GdZnGa (space group P6₃/mmc), (101̄2) surface plane | DFT (r2SCAN) | surface energy: 1.16 J m⁻²